Simulation summary

Q: What does RPBE//rev-vdW-DF2 give for the reaction IrCp(CO)2* → Ir(CO)2* + (Cp)* on Al/Ir-terminated IrAl(110) (remark: this method puts whole depositions too far uphill)?
A: The ΔE of reaction with adsorbates at infinite separation is -0.08 eV.

Q: What does B2GP-PLYP-D3(BJ)//ωB97X-D3(BJ) give for the gas-phase ion-pair formation e⁻ + tBuCl → CH3CClCH3⁺ + CH3⁻ + e⁻ (parent molecule: tert-butyl chloride) (remark: not checked against measurements)?
A: The thermochemical threshold at 0 K is 10.82 eV.

Q: What does r2SCAN give for a Sr-on-Si substitution (SrSi) in 4H-silicon carbide [#186] (polytype 4H, cubic (k) Si lattice site, charge state q = -2)?
A: The smallest eigenvalue of the on-site force-constant matrix of Sr is 18.0 eV/Å², the on-site force constant of Sr along the intermediate principal axis is 18.0 eV/Å² and the Sr self-force constant along the stiffest principal axis is 18.2 eV/Å².

Task: estimate the r2SCAN+rVV10 result for a surface Si atom (bonded to O and 2 C, and to O of the adsorbate; 1.4 Å below the adsorbate-free surface's top heavy atom) beside reacted RuO4 (turned into CH3O4Ru (with CH3 from the slab, on Si)) on α-cristobalite SiO2(101) with 2.4 OSiMe3 and 2.4 OH per nm² (coverage 0.61 per nm²) (remark: one of several forms of this termination; other products may be lower).
Answer: interatomic distance between bonded Si and O atoms 1.65 Å, min. Si-C bond distance 1.85 Å, d_max(Si–C) 1.86 Å and Si–O bond length to the adsorbate 1.66 Å

Q: What does HSE06 give for V_O in a-Ga2O3 (sample #2, 180 atoms) (remark: a learned potential made the glass; not checked against measurements; the RPA puts such levels lower in energy)?
A: The CTL (+2/0) depth from the CBM, most stable site at each charge is 0.28 eV.

Q: What does r2SCAN give for O vacancy with added N near the amorphous Al2O3/amorphous In3GaZn2O8 interface (6.7 Å deep in a-In3GaZn2O8, measured from interface 2) (remark: one site in one model; shallow levels aren't counted; includes a wider rearrangement of the stack)?
A: The preferred charge state for a Fermi level at the valence band top of amorphous In3GaZn2O8 is 4 e and the thermodynamically stable charge state for E_F at the a-In3GaZn2O8 CBM is -1 e.

Q: What does rev-vdW-DF2 give for CH3CH(CH3)NH2 on Ni/Si-terminated NiSi(111) (remark: this method missed its lab check)?
A: The surface binding energy of the adsorbate, E_b (negative if bound) is -1.57 eV and the ΔE_f (vs. CH4(g), NH3(g), H2(g)) is 0.51 eV.

Q: What does r2SCAN give for wurtzite AlN alloyed with Dy at 16.7% of the cation sites (fully relaxed, single Al40Dy8N48 SQS, single domain) (remark: not checked against measurements)?
A: The stress-form piezoelectric constant (e33) is 1.65 C/m², the stress-form piezoelectric constant (e31) is -0.68 C/m², the stress-form piezoelectric constant (e15) is -0.36 C/m² and the e31,f is -1.32 C/m².